Relaxed structures from a DFT study of Al on Ga's site near the interface of pseudomorphic Al0.25Ga0.75N on GaN(0001)

They can include metastable forms and reference structures, such as a clean host or a free molecule. Learned potentials proposed many of the starting structures, and made any amorphous part.

A periodic cell (Al41Ga279N320), relaxed in HSE06:
640
Lattice="12.7344 11.0283 0 -12.7344 11.0283 0 0 0 25.7721" pbc="T T T"
N -0.001 1.84 0.709
N -4.778 4.594 0.712
N -1.588 4.592 0.716
N 1.586 4.592 0.716
N 4.776 4.594 0.712
N -6.369 7.352 0.668
N -3.184 7.353 0.713
N -0.001 7.352 0.668
N 3.182 7.354 0.713
N 6.366 7.352 0.668
N -11.143 10.112 0.716
N -7.962 10.108 0.712
N -4.775 10.108 0.713
N -1.595 10.108 0.712
N 1.593 10.108 0.712
N 4.772 10.108 0.713
N 7.96 10.108 0.713
N 11.14 10.112 0.716
N -9.555 12.865 0.672
N -6.369 12.869 0.713
N -3.185 12.866 0.668
N -0.001 12.868 0.712
N 3.183 12.866 0.668
N 6.367 12.868 0.713
N 9.553 12.865 0.672
N -4.778 15.623 0.712
N -1.591 15.622 0.712
N 1.589 15.622 0.712
N 4.776 15.623 0.712
N -3.184 18.384 0.713
N -0.001 18.381 0.668
N 3.182 18.384 0.713
Ga -3.185 3.671 1.337
Ga 3.182 3.671 1.337
Ga -4.782 6.436 1.336
Ga -1.587 6.435 1.337
Ga 1.585 6.435 1.337
Ga 4.779 6.436 1.336
Ga -9.553 9.192 1.35
Ga -6.369 9.185 1.336
Ga -3.185 9.19 1.349
Ga -0.001 9.184 1.336
Ga 3.182 9.19 1.349
Ga 6.366 9.185 1.336
Ga 9.55 9.192 1.35
Ga -1.598 11.95 1.336
Ga 1.596 11.95 1.336
Ga 4.77 11.95 1.336
Ga -11.144 11.953 1.345
Ga -7.967 11.95 1.336
Ga -4.773 11.95 1.336
Ga 7.964 11.95 1.337
Ga 11.141 11.953 1.345
Ga -6.368 14.705 1.349
Ga -3.185 14.699 1.336
Ga -0.001 14.704 1.349
Ga 3.182 14.699 1.336
Ga 6.366 14.705 1.349
Ga -4.781 17.465 1.336
Ga -1.588 17.465 1.336
Ga 1.586 17.465 1.336
Ga 4.778 17.465 1.336
Ga -0.001 20.213 1.337
Ga -0.001 3.671 1.358
N -0.001 3.631 3.317
N -3.185 3.674 3.293
N 3.182 3.674 3.293
N -4.779 6.434 3.293
N -1.588 6.427 3.294
N 1.586 6.427 3.294
N 4.776 6.434 3.293
N -9.557 9.197 3.302
N -6.37 9.189 3.293
N -3.184 9.188 3.302
N -0.001 9.187 3.293
N 3.182 9.188 3.302
N 6.367 9.189 3.293
N 9.554 9.197 3.302
N -7.97 11.95 3.294
N -4.777 11.948 3.293
N -1.595 11.948 3.293
N 1.593 11.948 3.293
N 4.775 11.948 3.293
N 7.967 11.95 3.294
N -11.182 11.971 3.309
N 11.179 11.971 3.309
N -6.368 14.705 3.301
N -3.185 14.702 3.293
N -0.001 14.704 3.301
N 3.183 14.702 3.293
N 6.366 14.705 3.301
N -4.777 17.465 3.293
N -1.591 17.463 3.293
N 1.588 17.463 3.293
N 4.774 17.465 3.293
N -0.001 20.217 3.293
Al -0.001 1.838 3.926
Ga -4.775 4.595 3.93
Ga -1.588 4.586 3.929
Ga 1.586 4.586 3.929
Ga 4.773 4.595 3.93
Ga -3.183 7.348 3.93
Ga 3.181 7.348 3.93
Ga -6.369 7.353 3.933
Ga -0.001 7.35 3.934
Ga 6.366 7.353 3.933
Ga -11.15 10.12 3.929
Ga -7.961 10.111 3.93
Ga -4.778 10.109 3.93
Ga -1.592 10.109 3.93
Ga 1.59 10.109 3.93
Ga 4.775 10.109 3.93
Ga 7.959 10.111 3.93
Ga 11.148 10.12 3.929
Ga -9.563 12.867 3.933
Ga -6.372 12.866 3.93
Ga -3.186 12.866 3.933
Ga -0.001 12.865 3.93
Ga 3.184 12.866 3.933
Ga 6.37 12.866 3.93
Ga 9.561 12.867 3.933
Ga -4.775 15.625 3.93
Ga -1.594 15.624 3.93
Ga 1.592 15.624 3.93
Ga 4.773 15.625 3.93
Ga -3.183 18.383 3.93
Ga -0.001 18.382 3.933
Ga 3.18 18.383 3.93
N -0.001 1.838 5.833
N -4.777 4.596 5.887
N -1.593 4.595 5.886
N 1.591 4.595 5.886
N 4.774 4.596 5.887
N -6.369 7.352 5.888
N -3.184 7.351 5.887
N -0.001 7.352 5.889
N 3.182 7.351 5.887
N 6.366 7.352 5.888
N -11.145 10.11 5.886
N -7.96 10.11 5.887
N -4.777 10.109 5.887
N -1.593 10.109 5.887
N 1.59 10.109 5.887
N 4.774 10.109 5.887
N 7.958 10.11 5.887
N 11.142 10.11 5.886
N -9.553 12.867 5.888
N -6.369 12.866 5.887
N -3.185 12.866 5.888
N -0.001 12.866 5.887
N 3.183 12.866 5.888
N 6.367 12.866 5.886
N 9.55 12.867 5.888
N -4.776 15.624 5.887
N -1.593 15.624 5.887
N 1.591 15.623 5.887
N 4.774 15.624 5.887
N -3.184 18.381 5.887
N -0.001 18.38 5.888
N 3.182 18.381 5.887
Ga -3.185 3.677 6.522
Ga -0.001 3.668 6.512
Ga 3.183 3.677 6.522
Ga -4.776 6.433 6.523
Ga -1.593 6.432 6.523
Ga 1.59 6.432 6.522
Ga 4.774 6.433 6.523
Ga -9.553 9.192 6.522
Ga -6.369 9.191 6.523
Ga -3.185 9.19 6.523
Ga -0.001 9.19 6.523
Ga 3.182 9.19 6.523
Ga 6.366 9.191 6.523
Ga 9.55 9.192 6.522
Ga -7.961 11.947 6.522
Ga -4.778 11.947 6.523
Ga -1.593 11.947 6.523
Ga 1.59 11.947 6.523
Ga 4.775 11.947 6.523
Ga 7.959 11.947 6.522
Ga -11.151 11.951 6.512
Ga 11.148 11.951 6.512
Ga -6.368 14.704 6.523
Ga -3.185 14.705 6.523
Ga -0.001 14.704 6.523
Ga 3.182 14.705 6.523
Ga 6.366 14.704 6.523
Ga -4.776 17.462 6.523
Ga -1.593 17.461 6.523
Ga 1.591 17.461 6.523
Ga 4.773 17.462 6.523
Ga -0.001 20.219 6.522
N -3.185 3.677 8.478
N -0.001 3.673 8.473
N 3.183 3.677 8.478
N -4.777 6.433 8.479
N -1.593 6.433 8.478
N 1.591 6.433 8.478
N 4.774 6.433 8.479
N -9.552 9.191 8.48
N -6.368 9.191 8.479
N -3.185 9.19 8.481
N -0.001 9.191 8.479
N 3.182 9.19 8.481
N 6.366 9.191 8.479
N 9.55 9.191 8.48
N -11.147 11.949 8.47
N -7.96 11.947 8.478
N -4.777 11.947 8.479
N -1.593 11.947 8.479
N 1.59 11.947 8.479
N 4.775 11.947 8.479
N 7.958 11.947 8.478
N 11.145 11.949 8.47
N -6.368 14.705 8.481
N -3.185 14.705 8.479
N -0.001 14.704 8.481
N 3.182 14.705 8.479
N 6.366 14.705 8.481
N -4.776 17.462 8.479
N -1.593 17.461 8.479
N 1.591 17.461 8.479
N 4.774 17.462 8.479
N -0.001 20.218 8.478
Ga -0.001 1.837 9.114
Ga -4.775 4.596 9.115
Ga -1.593 4.595 9.112
Ga 1.59 4.595 9.112
Ga 4.773 4.596 9.116
Ga -6.368 7.352 9.113
Ga -3.185 7.351 9.116
Ga -0.001 7.352 9.113
Ga 3.182 7.351 9.116
Ga 6.366 7.352 9.113
Ga -11.145 10.112 9.112
Ga -7.959 10.11 9.115
Ga -4.778 10.11 9.116
Ga -1.592 10.11 9.116
Ga 1.59 10.11 9.116
Ga 4.775 10.11 9.116
Ga 7.957 10.11 9.115
Ga 11.143 10.112 9.112
Ga -9.554 12.866 9.11
Ga -6.369 12.865 9.116
Ga -3.185 12.866 9.113
Ga -0.001 12.865 9.116
Ga 3.183 12.866 9.113
Ga 6.366 12.865 9.115
Ga 9.551 12.866 9.11
Ga -4.775 15.624 9.116
Ga -1.594 15.624 9.116
Ga 1.592 15.624 9.116
Ga 4.773 15.624 9.116
Ga -3.184 18.38 9.116
Ga -0.001 18.381 9.113
Ga 3.182 18.38 9.116
N -0.001 1.835 11.071
N -4.774 4.596 11.073
N -1.595 4.596 11.07
N 1.592 4.596 11.07
N 4.772 4.597 11.073
N -3.185 7.349 11.073
N 3.182 7.349 11.073
N -6.368 7.352 11.068
N -0.001 7.352 11.067
N 6.366 7.352 11.068
N -11.146 10.112 11.07
N -7.958 10.111 11.073
N -4.779 10.111 11.073
N -1.591 10.111 11.073
N 1.588 10.111 11.073
N 4.777 10.111 11.073
N 7.955 10.111 11.073
N 11.144 10.111 11.07
N -9.553 12.866 11.065
N -6.368 12.864 11.073
N -3.185 12.866 11.068
N -0.001 12.864 11.073
N 3.183 12.866 11.068
N 6.366 12.864 11.073
N 9.55 12.866 11.065
N -4.774 15.625 11.073
N -1.595 15.625 11.073
N 1.593 15.625 11.073
N 4.772 15.625 11.073
N -3.185 18.378 11.073
N -0.001 18.381 11.068
N 3.182 18.378 11.073
Ga -3.184 3.674 11.709
Ga -0.001 3.676 11.698
Ga 3.182 3.674 11.709
Ga -4.779 6.434 11.711
Ga -1.591 6.434 11.71
Ga 1.588 6.434 11.71
Ga 4.776 6.434 11.711
Ga -9.552 9.191 11.698
Ga -6.369 9.188 11.711
Ga -3.185 9.19 11.7
Ga -0.001 9.188 11.711
Ga 3.182 9.19 11.7
Ga 6.366 9.188 11.711
Ga 9.55 9.191 11.698
Ga -11.142 11.949 11.71
Ga -7.963 11.949 11.71
Ga -4.775 11.948 11.711
Ga -1.595 11.948 11.711
Ga 1.593 11.948 11.711
Ga 4.772 11.948 11.711
Ga 7.96 11.949 11.71
Ga 11.139 11.949 11.71
Ga -6.369 14.704 11.699
Ga -3.185 14.702 11.711
Ga -0.001 14.704 11.7
Ga 3.182 14.702 11.711
Ga 6.366 14.704 11.7
Ga -4.778 17.463 11.711
Ga -1.591 17.463 11.711
Ga 1.588 17.463 11.711
Ga 4.776 17.463 11.711
Ga -0.001 20.217 11.709
N -0.001 3.676 13.647
N -9.552 9.191 13.647
N -3.185 9.19 13.648
N 3.182 9.19 13.648
N 9.55 9.191 13.647
N -6.368 14.704 13.648
N -0.001 14.705 13.648
N 6.366 14.704 13.648
N -3.185 3.641 13.671
N 3.182 3.641 13.671
N -4.807 6.451 13.672
N -1.563 6.45 13.671
N 1.56 6.45 13.671
N 4.804 6.451 13.672
N -6.369 9.156 13.672
N -0.001 9.155 13.672
N 6.366 9.156 13.672
N -11.114 11.965 13.671
N -7.99 11.965 13.671
N -4.747 11.965 13.672
N -1.623 11.965 13.672
N 1.621 11.965 13.672
N 4.744 11.965 13.672
N 7.988 11.965 13.671
N 11.111 11.965 13.671
N -3.185 14.67 13.672
N 3.182 14.67 13.672
N -4.807 17.479 13.672
N -1.563 17.479 13.672
N 1.56 17.479 13.672
N 4.804 17.479 13.672
N -0.001 20.184 13.671
Ga -0.001 1.84 14.288
Ga -4.778 4.594 14.288
Ga -1.591 4.594 14.288
Ga 1.589 4.594 14.288
Ga 4.776 4.594 14.288
Al -6.368 7.352 14.274
Ga -3.185 7.354 14.288
Al -0.001 7.352 14.274
Ga 3.182 7.354 14.288
Al 6.366 7.352 14.274
Ga -11.142 10.109 14.288
Ga -7.962 10.109 14.288
Ga -4.775 10.108 14.288
Ga -1.595 10.108 14.288
Ga 1.592 10.108 14.288
Ga 4.773 10.108 14.288
Ga 7.96 10.109 14.288
Ga 11.14 10.109 14.288
Al -9.552 12.866 14.274
Ga -6.369 12.868 14.288
Al -3.185 12.866 14.275
Ga -0.001 12.868 14.289
Al 3.183 12.866 14.275
Ga 6.366 12.868 14.288
Al 9.55 12.867 14.274
Ga -4.778 15.623 14.288
Ga -1.591 15.623 14.288
Ga 1.589 15.623 14.288
Ga 4.776 15.623 14.288
Ga -3.185 18.383 14.288
Al -0.001 18.381 14.274
Ga 3.182 18.383 14.288
N -0.001 1.873 16.245
N -4.807 4.578 16.245
N -1.563 4.578 16.245
N 1.56 4.578 16.244
N 4.804 4.578 16.245
N -6.368 7.352 16.17
N -3.185 7.387 16.245
N -0.001 7.352 16.169
N 3.182 7.387 16.245
N 6.366 7.352 16.17
N -11.113 10.092 16.245
N -7.991 10.092 16.245
N -4.746 10.092 16.245
N -1.623 10.092 16.245
N 1.621 10.092 16.245
N 4.744 10.092 16.245
N 7.988 10.092 16.245
N 11.111 10.092 16.244
N -9.552 12.866 16.169
N -6.368 12.901 16.245
N -3.185 12.866 16.17
N -0.001 12.901 16.245
N 3.182 12.866 16.17
N 6.366 12.901 16.245
N 9.55 12.866 16.169
N -4.807 15.606 16.245
N -1.563 15.606 16.245
N 1.56 15.606 16.245
N 4.805 15.606 16.245
N -3.185 18.416 16.245
N -0.001 18.381 16.169
N 3.182 18.416 16.245
Ga -3.185 3.668 16.848
Al -0.001 3.676 16.844
Ga 3.182 3.668 16.848
Ga -4.784 6.437 16.848
Ga -1.586 6.437 16.848
Ga 1.583 6.437 16.848
Ga 4.781 6.437 16.848
Al -9.552 9.191 16.844
Ga -6.369 9.182 16.848
Al -3.185 9.19 16.844
Ga -0.001 9.182 16.848
Al 3.182 9.19 16.844
Ga 6.366 9.182 16.848
Al 9.55 9.191 16.844
Ga -11.137 11.952 16.848
Ga -7.968 11.952 16.848
Ga -4.769 11.952 16.848
Ga -1.6 11.952 16.848
Ga 1.598 11.952 16.849
Ga 4.767 11.952 16.848
Ga 7.965 11.952 16.848
Ga 11.134 11.952 16.848
Al -6.368 14.704 16.844
Ga -3.185 14.696 16.848
Al -0.001 14.705 16.845
Ga 3.182 14.696 16.849
Al 6.366 14.704 16.844
Ga -4.784 17.466 16.848
Ga -1.586 17.466 16.848
Ga 1.583 17.466 16.848
Ga 4.781 17.466 16.848
Ga -0.001 20.21 16.848
N -0.001 3.676 18.737
N -9.552 9.191 18.737
N -3.185 9.19 18.737
N 3.182 9.19 18.737
N 9.55 9.191 18.737
N -6.369 14.704 18.737
N -0.001 14.704 18.737
N 6.366 14.704 18.737
N -3.185 3.639 18.806
N 3.182 3.639 18.806
N -4.809 6.452 18.806
N -1.561 6.452 18.806
N 1.558 6.452 18.806
N 4.807 6.452 18.806
N -6.369 9.153 18.806
N -0.001 9.153 18.806
N 6.366 9.153 18.806
N -11.111 11.966 18.806
N -7.993 11.966 18.806
N -4.744 11.966 18.806
N -1.625 11.966 18.806
N 1.623 11.966 18.806
N 4.742 11.966 18.806
N 7.99 11.966 18.806
N 11.109 11.966 18.805
N -3.185 14.667 18.806
N 3.182 14.667 18.806
N -4.809 17.48 18.806
N -1.561 17.48 18.806
N 1.558 17.48 18.806
N 4.807 17.48 18.806
N -0.001 20.181 18.806
Ga -0.001 1.846 19.41
Ga -4.783 4.591 19.41
Ga -1.586 4.591 19.41
Ga 1.584 4.591 19.41
Ga 4.781 4.591 19.41
Al -6.368 7.352 19.409
Ga -3.185 7.36 19.41
Al -0.001 7.352 19.409
Ga 3.182 7.36 19.41
Al 6.366 7.352 19.409
Ga -11.137 10.106 19.41
Ga -7.967 10.106 19.41
Ga -4.77 10.106 19.41
Ga -1.6 10.105 19.41
Ga 1.597 10.105 19.41
Ga 4.768 10.105 19.41
Ga 7.965 10.106 19.41
Ga 11.135 10.106 19.41
Al -9.552 12.866 19.409
Ga -6.368 12.874 19.41
Al -3.185 12.866 19.409
Ga -0.001 12.874 19.41
Al 3.182 12.866 19.409
Ga 6.366 12.874 19.41
Al 9.55 12.867 19.409
Ga -4.783 15.62 19.41
Ga -1.586 15.62 19.41
Ga 1.584 15.62 19.41
Ga 4.781 15.62 19.41
Ga -3.185 18.389 19.41
Al -0.001 18.381 19.409
Ga 3.182 18.389 19.41
N -6.368 7.352 21.299
N -0.001 7.352 21.299
N 6.366 7.352 21.299
N -9.552 12.867 21.299
N -3.185 12.866 21.299
N 3.183 12.866 21.299
N 9.55 12.867 21.299
N -0.001 18.381 21.299
N -0.001 1.875 21.368
N -4.809 4.576 21.369
N -1.561 4.576 21.368
N 1.558 4.576 21.368
N 4.806 4.576 21.369
N -3.185 7.389 21.369
N 3.182 7.389 21.369
N -11.112 10.091 21.368
N -7.993 10.091 21.369
N -4.744 10.091 21.368
N -1.625 10.091 21.368
N 1.623 10.091 21.368
N 4.742 10.091 21.368
N 7.99 10.091 21.369
N 11.109 10.091 21.368
N -6.369 12.904 21.368
N -0.001 12.904 21.368
N 6.366 12.904 21.369
N -4.809 15.605 21.368
N -1.561 15.605 21.368
N 1.558 15.605 21.368
N 4.807 15.605 21.368
N -3.185 18.418 21.369
N 3.182 18.418 21.369
Ga -3.185 3.667 21.973
Al -0.001 3.676 21.973
Ga 3.182 3.667 21.973
Ga -4.784 6.438 21.972
Ga -1.586 6.437 21.972
Ga 1.583 6.437 21.972
Ga 4.782 6.438 21.972
Al -9.552 9.191 21.974
Ga -6.369 9.182 21.972
Al -3.185 9.19 21.973
Ga -0.001 9.181 21.972
Al 3.182 9.19 21.973
Ga 6.366 9.182 21.972
Al 9.55 9.191 21.974
Ga -11.136 11.952 21.972
Ga -7.968 11.952 21.972
Ga -4.769 11.952 21.972
Ga -1.601 11.952 21.972
Ga 1.598 11.952 21.972
Ga 4.767 11.952 21.972
Ga 7.966 11.952 21.972
Ga 11.134 11.952 21.972
Al -6.369 14.704 21.973
Ga -3.185 14.696 21.972
Al -0.001 14.704 21.973
Ga 3.182 14.696 21.972
Al 6.366 14.704 21.973
Ga -4.784 17.466 21.972
Ga -1.586 17.466 21.972
Ga 1.583 17.466 21.972
Ga 4.782 17.466 21.972
Ga -0.001 20.21 21.973
N -3.184 3.636 23.931
N 3.182 3.636 23.931
N -0.001 3.676 23.866
N -4.811 6.453 23.929
N -1.559 6.452 23.93
N 1.556 6.452 23.93
N 4.808 6.453 23.929
N -9.553 9.191 23.867
N -6.369 9.151 23.929
N -3.185 9.19 23.867
N -0.001 9.15 23.929
N 3.182 9.19 23.867
N 6.366 9.151 23.929
N 9.55 9.191 23.868
N -11.11 11.967 23.928
N -7.995 11.968 23.93
N -4.743 11.967 23.929
N -1.627 11.967 23.929
N 1.625 11.967 23.929
N 4.74 11.967 23.929
N 7.993 11.968 23.93
N 11.107 11.967 23.928
N -6.368 14.704 23.867
N -3.185 14.665 23.929
N -0.001 14.704 23.866
N 3.182 14.665 23.929
N 6.366 14.704 23.867
N -4.811 17.482 23.929
N -1.559 17.481 23.929
N 1.556 17.481 23.929
N 4.808 17.482 23.929
N -0.001 20.18 23.931
Ga -0.001 1.843 24.53
Ga -4.781 4.593 24.531
Ga -1.587 4.592 24.534
Ga 1.585 4.592 24.533
Ga 4.778 4.593 24.531
Al -6.368 7.352 24.54
Ga -3.185 7.357 24.531
Al -0.001 7.352 24.541
Ga 3.182 7.357 24.531
Al 6.366 7.352 24.54
Ga -11.14 10.109 24.534
Ga -7.965 10.107 24.531
Ga -4.772 10.107 24.531
Ga -1.597 10.107 24.531
Ga 1.595 10.107 24.531
Ga 4.77 10.107 24.531
Ga 7.962 10.107 24.531
Ga 11.137 10.109 24.533
Al -9.554 12.866 24.543
Ga -6.369 12.871 24.531
Al -3.185 12.866 24.54
Ga -0.001 12.871 24.531
Al 3.183 12.866 24.54
Ga 6.366 12.871 24.532
Al 9.551 12.866 24.543
Ga -4.781 15.621 24.531
Ga -1.589 15.621 24.531
Ga 1.586 15.621 24.531
Ga 4.778 15.621 24.531
Ga -3.184 18.386 24.531
Al -0.001 18.381 24.54
Ga 3.182 18.386 24.531
